Relaxed structures from a DFT study of these cases:
- an O vacancy near the interface of amorphous Al2O3 on amorphous InGaZn4O7
- an O vacancy with 2 N in place of 2 O beside it near the interface of amorphous Al2O3 on amorphous InGaZn4O7

They can include metastable forms and reference structures, such as a clean host or a free molecule. Learned potentials proposed many of the starting structures, and made any amorphous part.

A periodic cell (Al52Ga11In11N2O152Zn44, charge +6), relaxed in HSE06:
272
Lattice="11 0 0 0 11 0 0 0 25.5228" pbc="T T T"
Al 3.709 1.351 0.024
Zn 3.626 4.372 0.115
Zn 0.629 1.331 0.248
O 5.589 3.942 0.19
O 8.628 7.735 0.192
Al 10.754 4.575 0.367
Zn 5.157 8.676 0.406
Ga 6.708 0.486 0.534
Zn 2.272 7.041 0.458
Zn 10.565 7.913 0.495
O 7.057 9.715 0.589
In 7.629 5.81 0.728
O 3.268 8.876 0.782
Zn 8.666 2.319 1.42
O 3.031 5.611 1.428
O 6.071 7.199 1.405
O 3.975 1.911 1.677
O 10.47 1.562 1.823
O 6.913 1.366 2.124
O 7.807 3.977 2.086
O 0.935 7.607 2.096
In 7.776 8.436 2.138
O 10.902 4.466 2.152
In 5.778 3.191 2.266
Zn 4.52 6.524 2.347
Zn 1.399 5.682 2.569
O 8.713 6.587 2.585
Zn 2.424 8.927 2.615
Zn 10.692 10.887 2.744
Ga 3.092 0.981 3.017
O 9.566 9.336 2.96
O 1.696 10.715 2.973
Zn 0.361 2.776 3.174
O 4.936 4.879 3.274
Zn 10.518 7.665 3.495
In 8.973 4.803 3.647
O 3.845 7.911 3.579
O 6.993 9.577 3.653
Zn 6.341 0.609 3.83
O 2.196 2.419 3.839
O 4.419 10.997 3.799
O 5.496 2.519 4.361
O 1.999 5.443 4.434
Zn 5.288 8.971 4.411
In 3.509 3.855 4.54
Ga 8.681 9.995 4.605
O 10.23 3.374 4.718
O 10.31 0.161 4.764
Zn 5.781 5.751 4.801
O 0.998 8.414 4.8
O 9.989 6.331 5.022
Zn 2.661 7.286 5.004
Zn 1.12 10.369 4.977
O 7.691 0.414 5.348
O 7.591 5.007 5.267
O 6.385 7.392 5.526
Zn 4.276 0.529 5.665
In 0.416 4.846 5.698
Ga 8.159 6.864 5.848
O 8.96 8.647 5.849
Zn 9.387 1.551 5.86
O 4.64 4.66 6.038
In 6.431 3.253 6.133
O 2.405 0.24 6.158
O 5.016 9.754 6.19
In 10.84 8.003 6.496
Zn 1.381 1.685 6.746
O 1.745 3.572 6.723
O 3.29 7.712 6.77
Zn 6.611 10.765 6.845
O 5.379 1.462 7.026
O 8.16 2.444 7.117
Zn 5.335 8.085 7.146
Zn 2.849 9.596 7.324
O 0.56 6.186 7.384
O 10.692 1.426 7.591
O 0.852 9.331 7.642
O 8.602 6.801 7.69
Zn 4.602 5.079 7.912
Zn 2.357 6.793 8.114
O 6.165 3.998 8.197
O 6.749 9.602 8.389
Zn 4.141 1.252 8.493
Zn 9.647 2.811 8.463
Ga 1.869 3.806 8.548
O 5.499 6.729 8.515
Zn 0.025 10.769 8.554
Zn 6.904 2.263 8.656
Zn 7.199 5.619 8.663
Zn 10.134 5.706 8.709
O 3.816 10.366 8.895
In 8.295 8.423 9.031
O 2.541 2.174 9.07
O 3.036 5.117 9.102
O 8.716 4.468 9.189
O 0.302 4.032 9.446
O 9.441 10.079 9.639
O 2.392 7.752 9.783
O 5.597 1.447 9.879
Zn 5.651 10.252 9.921
O 10.224 7.156 10.05
O 8.551 2.043 10.1
Zn 5.491 7.299 10.343
O 1.06 10.803 10.307
O 7.451 7.085 10.415
Ga 0.908 7.25 10.601
In 2.843 9.647 10.59
Ga 8.489 0.319 10.703
Ga 8.347 3.772 10.85
In 1.926 1.609 10.937
Zn 3.438 5.211 11.058
O 4.705 8.877 11.18
Ga 5.375 2.506 11.299
Zn 10.635 9.771 11.262
O 7.025 10.493 11.287
Zn 0.274 4.408 11.367
O 6.631 3.855 11.455
O 3.764 3.366 11.738
Zn 8.915 6.895 11.666
O 9.447 4.926 11.823
O 3.22 0.359 11.928
O 1.536 5.883 11.88
O 4.87 6.153 11.986
O 0.924 8.463 12.043
O 9.665 0.238 12.162
O 0.587 2.625 12.155
O 9.148 8.58 12.61
Zn 6.426 5.316 12.748
Zn 7.474 9.524 12.844
Zn 4.656 7.916 12.869
Ga 10.096 1.757 12.989
O 5.523 1.617 13.064
O 8.546 2.732 13.238
Al 1.446 7.154 13.165
Al 3.951 0.726 13.449
Zn 4.34 3.394 13.647
Zn 9.225 4.672 13.753
O 2.929 7.812 13.77
Zn 10.53 9.003 13.795
O 7.845 6.053 13.87
O 6.216 8.35 14.047
Ga 7.028 2.151 14.096
Zn 1.373 2.773 14.112
O 3.136 2.066 14.306
O 6.099 3.87 14.382
O 0.008 4.289 14.396
O 0.233 7.169 14.427
O 4.111 10.226 14.387
O 7.046 10.749 14.434
O 1.123 9.95 14.498
O 10.95 1.504 14.56
Al 2.682 9.203 14.843
N 3.203 5.63 15.043
Al 7.232 7.243 15.066
Al 5.67 9.793 15.183
Al 0.234 0.08 15.477
O 9.627 10.315 15.63
Al 8.04 0.092 15.807
O 7.779 1.808 15.876
Al 10.46 7.181 15.966
O 8.753 7.8 16.02
Al 10.985 4.136 16.092
Al 6.205 4.434 16.076
N 3.316 6.01 16.056
O 6.214 6.202 16.152
O 1.56 3.249 16.383
O 2.834 8.691 16.451
O 5.502 0.123 16.561
O 4.863 3.302 16.609
O 6.102 8.676 16.56
O 7.785 4.206 16.843
O 10.283 5.627 16.759
O 0.705 0.452 17.061
O 10.117 2.969 17.071
Al 3.164 3.176 17.135
O 0.047 8.416 17.074
Al 9.372 9.262 17.137
O 7.854 10.369 17.408
Al 5.222 1.591 17.47
Al 0.655 2.066 17.506
Al 8.271 2.574 17.453
Al 8.771 5.388 17.701
Al 6.254 7.29 17.756
Al 1.73 8.766 17.772
O 3.448 1.613 17.893
Al 6.114 10.01 17.875
Al 3.372 6.128 18.13
O 6.579 2.371 18.341
O 2.96 4.479 18.256
O 5.013 6.289 18.544
O 7.731 6.551 18.468
O 2.224 7.247 18.608
O 9.132 1.809 18.9
O 9.657 9.629 18.853
O 2.179 10.084 18.856
O 5.834 8.68 19.003
O 5.206 0.223 19.142
O 0.981 2.807 19.05
Al 3.329 0.375 19.21
O 9.192 4.543 19.21
Al 10.26 3.143 19.462
Al 9.293 0.203 19.593
Al 5.966 3.091 19.83
Al 2.55 4.072 20.005
O 1.082 5.311 20.121
Al 10.05 8.549 20.146
O 4.144 3.054 20.202
O 6.58 4.694 20.17
Al 8.188 5.664 20.259
Al 5.273 5.852 20.278
O 0.759 8.454 20.258
O 10.861 0.39 20.45
Al 1.917 7.035 20.416
O 9.262 7.082 20.439
Al 1.293 10.174 20.539
O 3.591 5.564 20.627
Al 5.046 8.595 20.602
O 7.879 10.873 20.584
Al 6.207 0.313 20.809
O 2.617 0.401 20.827
O 3.325 8.291 20.977
O 6.12 2.023 21.196
O 10.509 3.108 21.199
O 5.937 7.158 21.214
Al 0.529 4.524 21.579
O 5.365 9.992 21.577
O 9.595 9.252 21.689
Al 10.854 1.482 21.895
Al 4.523 2.563 21.938
O 2.192 3.822 21.891
O 8.484 5.585 22.058
O 1.867 6.613 22.175
Al 9.091 7.339 22.236
Al 8.454 10.476 22.34
O 1.042 10.127 22.435
Al 2.49 0.325 22.646
O 9.297 1.128 22.602
Al 3.332 5.344 22.567
O 4.124 1.109 22.799
O 4.803 4.104 22.79
Al 3.046 8.063 22.792
O 6.912 0.281 23.028
O 1.246 1.672 22.978
O 7.694 8.003 23.006
O 10.795 4.898 23.101
O 4.286 6.811 23.137
Al 6.055 7.241 23.147
O 10.52 7.535 23.27
O 7.588 3.395 23.408
Al 8.956 4.628 23.439
Al 5.172 10.536 23.403
Al 10.705 9.336 23.454
O 3.36 9.819 23.469
Al 7.932 1.674 23.588
Al 0.87 6.387 23.738
Al 1.756 3.264 23.836
Al 6.1 4.249 24.044
O 9.056 9.947 23.97
O 2.325 5.04 24.059
O 5.803 8.857 24.093
O 6.665 5.889 24.19
O 2.017 7.855 24.244
Al 7.786 8.885 24.61
O 3.196 2.753 24.697
Al 2.199 9.583 25.017
O 5.12 0.381 25.104
O 0.514 3.166 25.14
O 0.388 9.53 25.139
O 9.119 4.703 25.201
O 8.05 1.484 25.295
O 2.251 0.354 25.4
O 0.406 6.154 25.47

A periodic cell (Al52Ga11In11N2O152Zn44, charge +5, net moment 1 μB), relaxed in HSE06:
272
Lattice="11 0 0 0 11 0 0 0 25.5228" pbc="T T T"
Al 3.7 1.345 0.027
Zn 3.619 4.378 0.097
Zn 0.625 1.338 0.232
O 5.586 3.948 0.189
O 8.612 7.732 0.176
Al 10.748 4.576 0.348
Zn 2.265 7.029 0.439
Zn 5.146 8.666 0.388
Ga 6.703 0.486 0.525
Zn 10.554 7.911 0.467
O 7.051 9.715 0.58
In 7.617 5.81 0.713
O 3.258 8.865 0.776
Zn 8.664 2.318 1.419
O 3.027 5.611 1.425
O 6.063 7.198 1.402
O 3.979 1.902 1.68
O 10.471 1.564 1.821
O 6.908 1.366 2.12
O 7.806 3.978 2.085
O 10.902 4.467 2.134
O 0.923 7.606 2.089
In 7.771 8.439 2.127
In 5.774 3.193 2.264
Zn 4.511 6.528 2.348
Zn 1.392 5.686 2.566
O 8.708 6.591 2.577
Zn 2.412 8.922 2.609
Zn 10.696 10.893 2.754
Ga 3.087 0.979 3.021
O 9.559 9.345 2.956
O 1.695 10.711 2.99
Zn 0.359 2.786 3.169
O 4.936 4.883 3.276
Zn 10.512 7.672 3.493
In 8.969 4.812 3.647
O 3.837 7.914 3.584
O 6.984 9.575 3.648
O 4.417 0.005 3.813
Zn 6.335 0.613 3.83
O 2.196 2.429 3.828
O 5.499 2.524 4.369
O 1.993 5.448 4.436
Zn 5.28 8.978 4.419
In 3.505 3.861 4.542
Ga 8.671 9.995 4.6
O 10.23 3.386 4.713
O 10.302 0.162 4.772
Zn 5.779 5.754 4.808
O 0.989 8.412 4.802
O 9.985 6.331 5.021
Zn 2.655 7.293 5.018
Zn 1.112 10.368 5.007
O 7.681 0.413 5.348
O 7.59 5.012 5.272
O 6.381 7.395 5.535
Zn 4.275 0.545 5.68
In 0.414 4.849 5.708
O 8.956 8.648 5.839
Zn 9.382 1.537 5.884
Ga 8.156 6.868 5.859
O 4.635 4.665 6.04
In 6.431 3.253 6.146
O 2.406 0.254 6.166
O 5.011 9.763 6.196
In 10.831 8.005 6.505
O 1.739 3.576 6.741
Zn 1.387 1.685 6.795
O 3.287 7.715 6.786
Zn 6.605 10.781 6.859
O 5.368 1.472 7.051
O 8.149 2.432 7.131
Zn 5.341 8.102 7.162
Zn 2.856 9.606 7.345
O 0.557 6.196 7.39
O 10.687 1.426 7.615
O 0.851 9.365 7.605
O 8.618 6.823 7.7
Zn 4.607 5.099 7.914
Zn 2.345 6.808 8.137
O 6.173 4.017 8.19
O 6.739 9.607 8.392
Zn 4.142 1.261 8.538
Zn 9.638 2.819 8.471
O 5.515 6.74 8.521
Ga 1.872 3.813 8.569
Zn 0.043 10.767 8.589
Zn 6.885 2.288 8.698
Zn 7.213 5.631 8.677
Zn 10.15 5.723 8.751
O 3.805 10.373 8.923
O 2.517 2.167 9.09
O 3.047 5.123 9.106
In 8.289 8.44 9.053
O 8.723 4.476 9.197
O 0.308 4.054 9.463
O 9.456 10.079 9.638
O 2.37 7.766 9.797
O 5.582 1.47 9.929
Zn 5.65 10.264 9.944
O 8.541 2.052 10.095
O 10.252 7.162 10.094
O 7.471 7.086 10.423
Zn 5.507 7.297 10.358
O 1.062 10.777 10.352
In 2.853 9.641 10.641
Ga 8.509 0.329 10.699
Ga 0.931 7.233 10.681
Ga 8.35 3.777 10.865
In 1.931 1.598 10.976
Zn 3.458 5.197 11.069
O 4.723 8.88 11.186
Zn 10.626 9.731 11.296
O 7.068 10.453 11.267
Ga 5.363 2.508 11.386
Zn 0.29 4.396 11.395
O 6.631 3.863 11.453
Zn 8.916 6.894 11.705
O 3.755 3.377 11.788
O 9.463 4.921 11.828
O 1.579 5.849 11.905
O 3.241 0.37 11.962
O 4.891 6.163 11.973
O 9.678 0.257 12.149
O 0.982 8.421 12.126
O 0.587 2.619 12.178
O 9.221 8.604 12.608
Zn 6.416 5.297 12.776
Zn 4.702 7.919 12.885
Zn 7.542 9.557 12.867
Ga 10.09 1.759 13.015
O 5.552 1.601 13.088
O 8.54 2.738 13.242
Al 1.555 7.061 13.255
Al 3.974 0.771 13.487
Zn 4.164 3.631 13.761
Zn 9.218 4.666 13.761
O 7.877 6.088 13.827
O 3.003 7.831 13.795
Zn 10.652 8.943 13.784
O 6.264 8.37 14.035
Ga 7.006 2.202 14.117
Zn 1.369 2.76 14.157
O 3.145 2.086 14.336
O 6.096 3.903 14.377
O 10.971 4.254 14.422
O 4.138 10.251 14.412
O 7.087 10.748 14.443
O 0.284 7.126 14.465
O 10.955 1.474 14.57
O 1.171 9.931 14.563
N 3.13 5.294 14.786
Al 2.742 9.189 14.888
Al 7.271 7.258 15.049
Al 5.704 9.812 15.175
Al 0.249 0.063 15.506
O 9.639 10.323 15.654
Al 8.063 0.114 15.819
O 7.786 1.826 15.881
N 3.327 5.659 15.869
Al 10.487 7.176 15.989
O 8.779 7.803 16.021
Al 10.984 4.144 16.12
Al 6.18 4.465 16.071
O 6.263 6.23 16.131
O 1.546 3.236 16.395
O 2.895 8.647 16.493
O 5.523 0.142 16.558
O 4.894 3.279 16.608
O 6.119 8.701 16.552
O 7.762 4.212 16.847
O 10.271 5.631 16.785
O 0.696 0.457 17.092
O 10.117 2.986 17.117
Al 3.179 3.217 17.107
O 0.066 8.424 17.082
Al 9.384 9.266 17.136
O 7.867 10.391 17.423
Al 5.223 1.61 17.453
Al 0.669 2.072 17.525
Al 8.254 2.585 17.469
Al 8.742 5.397 17.702
Al 3.33 6.16 17.747
Al 6.229 7.305 17.727
Al 1.754 8.73 17.789
O 3.444 1.635 17.88
Al 6.123 10.025 17.867
O 2.974 4.517 18.232
O 6.577 2.365 18.358
O 4.923 6.334 18.442
O 7.694 6.556 18.472
O 2.235 7.185 18.561
O 2.197 10.076 18.843
O 9.119 1.805 18.912
O 9.653 9.611 18.857
O 5.84 8.695 18.992
O 5.197 0.226 19.139
O 0.98 2.818 19.068
Al 3.324 0.391 19.188
O 9.152 4.546 19.215
Al 10.244 3.155 19.443
Al 9.287 0.192 19.58
Al 5.938 3.102 19.825
Al 2.551 4.107 19.956
O 6.518 4.722 20.127
O 1.072 5.299 20.113
Al 10.068 8.529 20.138
O 4.122 3.054 20.195
Al 8.134 5.681 20.245
Al 5.203 5.889 20.165
O 0.779 8.428 20.213
O 10.861 0.371 20.441
Al 1.964 6.988 20.364
O 9.248 7.078 20.431
Al 1.305 10.152 20.515
Al 5.042 8.608 20.581
O 7.872 10.87 20.582
O 3.575 5.556 20.665
Al 6.197 0.321 20.783
O 2.614 0.398 20.811
O 3.324 8.296 20.955
O 6.102 2.028 21.191
O 10.49 3.103 21.188
O 5.908 7.148 21.168
Al 0.525 4.507 21.564
O 5.365 9.999 21.57
O 9.605 9.246 21.68
Al 10.848 1.478 21.871
Al 4.499 2.565 21.928
O 2.178 3.811 21.905
O 8.451 5.583 22.047
O 1.858 6.623 22.156
Al 9.079 7.331 22.221
Al 8.447 10.469 22.326
O 1.056 10.091 22.413
Al 2.485 0.313 22.621
O 9.297 1.118 22.596
Al 3.333 5.345 22.555
O 4.109 1.11 22.795
O 4.786 4.087 22.808
Al 3.025 8.062 22.765
O 6.91 0.279 23.035
O 1.234 1.648 22.971
O 7.676 8.005 22.974
O 10.783 4.901 23.081
O 4.275 6.821 23.131
Al 6.039 7.234 23.112
O 10.502 7.525 23.265
O 7.585 3.389 23.404
Al 8.95 4.626 23.419
Al 10.697 9.327 23.427
Al 5.168 10.54 23.392
O 3.357 9.819 23.464
Al 7.934 1.668 23.583
Al 0.865 6.386 23.714
Al 1.754 3.26 23.809
Al 6.094 4.245 24.036
O 9.046 9.934 23.955
O 2.324 5.045 24.054
O 5.803 8.855 24.083
O 6.648 5.891 24.178
O 2.008 7.855 24.232
Al 7.766 8.881 24.588
O 3.172 2.747 24.71
Al 2.192 9.578 25.006
O 5.113 0.382 25.1
O 0.498 3.166 25.112
O 0.379 9.529 25.117
O 9.111 4.708 25.186
O 8.051 1.484 25.293
O 2.244 0.343 25.424
O 0.401 6.155 25.453

A periodic cell (Al52Ga11In11N2O152Zn44, charge +4, net moment 2 μB), relaxed in HSE06:
272
Lattice="11 0 0 0 11 0 0 0 25.5228" pbc="T T T"
Al 3.672 1.341 0.032
Zn 3.59 4.374 0.088
Zn 0.604 1.341 0.217
O 5.562 3.949 0.194
O 8.59 7.734 0.165
Al 10.729 4.575 0.339
Zn 2.247 7.024 0.429
Zn 5.128 8.662 0.381
Ga 6.685 0.49 0.516
Zn 10.535 7.915 0.456
O 7.032 9.718 0.57
In 7.598 5.814 0.711
O 3.24 8.86 0.772
Zn 8.646 2.32 1.422
O 3.014 5.613 1.423
O 6.043 7.202 1.405
O 3.957 1.909 1.683
O 10.462 1.574 1.818
O 6.886 1.373 2.111
O 7.792 3.981 2.093
O 10.896 4.471 2.126
O 0.912 7.614 2.089
In 7.763 8.445 2.115
In 5.753 3.203 2.269
Zn 4.49 6.535 2.355
Zn 1.38 5.697 2.568
O 8.688 6.593 2.564
Zn 2.409 8.925 2.608
Zn 10.706 10.899 2.744
O 9.558 9.354 2.931
Ga 3.079 0.991 3.035
O 1.696 10.713 3.002
Zn 0.353 2.795 3.166
O 4.921 4.896 3.287
Zn 10.517 7.697 3.512
In 8.96 4.828 3.648
O 3.828 7.924 3.599
O 6.981 9.588 3.631
O 4.41 0.019 3.822
Zn 6.323 0.63 3.831
O 2.188 2.44 3.845
O 5.496 2.542 4.369
O 1.989 5.471 4.435
Zn 5.293 8.976 4.42
In 3.493 3.88 4.574
Ga 8.67 10.016 4.575
O 10.226 3.4 4.71
O 10.304 0.173 4.75
Zn 5.782 5.765 4.809
O 0.973 8.415 4.83
O 9.982 6.338 5.015
Zn 2.648 7.317 5.049
Zn 1.1 10.369 5.025
O 7.69 0.438 5.321
O 7.595 5.033 5.283
O 6.379 7.405 5.543
Zn 4.278 0.529 5.7
In 0.41 4.874 5.712
Zn 9.395 1.58 5.845
O 8.956 8.661 5.796
Ga 8.155 6.892 5.875
O 4.651 4.681 6.054
O 2.405 0.251 6.179
In 6.432 3.269 6.151
O 5.06 9.778 6.188
In 10.8 8.004 6.54
O 1.783 3.623 6.708
Zn 1.442 1.736 6.771
O 3.28 7.74 6.819
Zn 6.643 10.809 6.857
O 5.384 1.483 7.048
O 8.143 2.434 7.117
Zn 5.334 8.137 7.179
O 0.573 6.204 7.398
Zn 2.817 9.615 7.396
O 10.705 1.508 7.528
O 0.825 9.379 7.613
O 8.693 6.896 7.713
Zn 4.657 5.147 7.926
O 6.219 4.052 8.199
Zn 2.325 6.86 8.204
Zn 9.639 2.848 8.436
O 6.769 9.665 8.407
Zn 4.171 1.228 8.541
Ga 1.923 3.859 8.544
O 5.581 6.782 8.522
Zn 0.067 10.867 8.516
Zn 6.882 2.3 8.698
Zn 7.278 5.669 8.694
Zn 10.246 5.753 8.848
O 3.814 10.352 8.931
O 2.613 2.237 9.041
O 3.095 5.158 9.095
In 8.299 8.493 9.091
O 8.785 4.498 9.187
O 0.382 4.057 9.486
O 9.498 10.133 9.596
O 5.617 1.439 9.944
O 2.428 7.723 9.887
Zn 5.659 10.259 9.986
O 8.54 2.057 10.062
O 1.144 0.017 10.186
O 10.39 7.094 10.245
O 7.531 7.084 10.419
Zn 5.548 7.331 10.37
Ga 8.502 0.338 10.678
In 2.825 9.671 10.68
Ga 8.366 3.778 10.846
Ga 1.038 7.293 10.935
In 2.041 1.738 10.968
Zn 3.501 5.22 11.042
O 4.737 8.902 11.192
Zn 10.779 9.984 11.17
O 7.147 10.348 11.264
Ga 5.379 2.487 11.398
O 6.642 3.847 11.428
Zn 0.313 4.418 11.417
O 3.751 3.363 11.749
Zn 8.976 6.902 11.732
O 9.471 4.88 11.839
O 4.929 6.168 11.948
O 1.088 8.824 11.942
O 3.26 0.401 11.953
O 1.634 5.825 12.048
O 9.67 0.269 12.128
O 0.621 2.638 12.205
Zn 6.419 5.268 12.772
O 9.271 8.477 12.81
Zn 4.717 7.928 12.882
Zn 7.691 9.561 12.923
Ga 10.121 1.756 13.016
O 5.566 1.565 13.075
O 8.543 2.698 13.256
Al 3.982 0.744 13.495
Zn 10.965 8.768 13.59
Al 1.906 6.43 13.73
O 2.984 7.8 13.73
Zn 4.115 3.648 13.764
Zn 9.204 4.616 13.768
O 7.874 6.028 13.836
O 6.295 8.367 14.032
Ga 7.004 2.17 14.124
Zn 1.388 2.742 14.212
O 3.172 2.056 14.349
O 6.082 3.882 14.348
O 4.138 10.204 14.399
O 10.948 4.232 14.455
O 0.45 7.015 14.534
O 7.099 10.763 14.457
O 10.976 1.436 14.565
O 1.194 9.895 14.614
N 3.018 5.184 14.667
Al 2.746 9.118 14.869
Al 7.307 7.242 15.014
Al 5.716 9.797 15.154
Al 0.234 0.022 15.517
O 9.612 10.364 15.734
Al 8.04 0.125 15.868
O 7.77 1.837 15.908
N 3.217 5.385 15.891
Al 6.185 4.481 16.033
Al 10.502 7.177 15.974
O 8.785 7.789 16.021
O 6.28 6.243 16.111
Al 10.969 4.14 16.157
O 1.519 3.22 16.406
O 5.5 0.159 16.541
O 2.886 8.506 16.463
O 4.915 3.297 16.583
O 6.079 8.717 16.555
O 7.756 4.217 16.838
O 10.256 5.638 16.796
Al 3.182 3.329 17.039
O 0.715 0.451 17.092
O 0.06 8.422 17.08
Al 9.365 9.252 17.135
O 10.126 2.995 17.202
Al 5.192 1.645 17.408
Al 0.72 2.057 17.547
Al 8.22 2.596 17.495
O 7.823 10.39 17.464
Al 8.717 5.416 17.697
Al 3.295 6.134 17.655
Al 6.194 7.308 17.703
O 3.423 1.692 17.85
Al 1.755 8.689 17.771
Al 6.075 10.033 17.86
O 2.988 4.508 18.289
O 6.538 2.366 18.361
O 4.884 6.336 18.405
O 7.655 6.559 18.477
O 2.218 7.143 18.547
O 2.209 10.056 18.808
O 9.066 1.797 18.93
O 9.626 9.589 18.856
O 5.802 8.697 18.988
O 5.157 0.224 19.13
Al 3.294 0.42 19.145
O 0.986 2.799 19.103
O 9.114 4.547 19.209
Al 10.223 3.151 19.397
Al 9.246 0.173 19.561
Al 5.896 3.095 19.827
Al 2.52 4.075 19.957
O 6.472 4.719 20.121
O 1.041 5.286 20.113
Al 5.157 5.893 20.125
Al 10.054 8.513 20.133
O 4.09 3.028 20.227
Al 8.092 5.678 20.234
O 0.766 8.412 20.189
Al 1.95 6.958 20.345
O 10.833 0.348 20.421
O 9.227 7.065 20.429
Al 1.294 10.135 20.479
Al 5.012 8.609 20.572
O 7.84 10.852 20.582
Al 6.16 0.311 20.742
O 3.549 5.542 20.681
O 2.587 0.393 20.779
O 3.299 8.292 20.949
O 6.088 2.012 21.191
O 10.449 3.094 21.162
O 5.871 7.14 21.155
Al 0.481 4.49 21.551
O 5.345 9.998 21.568
O 9.586 9.234 21.675
Al 10.819 1.471 21.839
Al 4.493 2.55 21.938
O 2.133 3.805 21.92
O 8.411 5.579 22.044
O 1.833 6.624 22.15
Al 9.051 7.323 22.213
Al 8.419 10.46 22.316
O 1.046 10.064 22.387
Al 3.307 5.341 22.55
Al 2.459 0.299 22.589
O 9.275 1.109 22.584
O 4.08 1.097 22.793
O 4.759 4.072 22.825
Al 2.992 8.057 22.753
O 1.203 1.627 22.954
O 7.647 8.003 22.962
O 6.893 0.267 23.062
O 10.749 4.897 23.071
O 4.247 6.819 23.132
Al 6.01 7.228 23.097
O 10.474 7.516 23.262
O 7.561 3.382 23.41
Al 8.921 4.624 23.413
Al 10.678 9.319 23.405
Al 5.146 10.539 23.386
O 3.332 9.816 23.462
Al 7.92 1.659 23.581
Al 0.841 6.381 23.704
Al 1.729 3.252 23.788
O 9.028 9.925 23.945
Al 6.072 4.242 24.04
O 2.3 5.043 24.055
O 5.779 8.85 24.078
O 6.622 5.89 24.177
O 1.984 7.851 24.229
Al 7.74 8.882 24.575
O 3.136 2.737 24.711
Al 2.172 9.576 24.998
O 5.088 0.384 25.102
O 0.469 3.164 25.093
O 0.358 9.529 25.099
O 9.087 4.709 25.183
O 8.044 1.483 25.294
O 2.22 0.335 25.447
O 0.378 6.156 25.448
